Formula	Symmetry	Case	Theory	Formation energy [eV/atom]
Ca<sub>2</sub>Al<sub>5</sub>F<sub>19</sub>	P-1	no spin	r2SCAN	-3.93
MgVCrCuZnSn	Cmcm	-	r2SCAN	-0.05
Ta<sub>2</sub>V	Cmmm	-	r2SCAN+rVV10	-0.01
Sc<sub>2</sub>SnS<sub>4</sub>	P2/m	-	r2SCAN+rVV10	-1.67
K<sub>3</sub>Sr<sub>5</sub>Nb<sub>4</sub>V<sub>4</sub>O<sub>24</sub>	C2	-	r2SCAN	-2.95
MgCu<sub>2</sub>Ag	P4mm	-	r2SCAN	-0.01
Fe<sub>8</sub>Ni<sub>12</sub>Al<sub>3</sub>B<sub>6</sub>	Fm-3m	-	r2SCAN	-0.21
MnFeSe2I	P-1	-	r2SCAN+rVV10	-0.55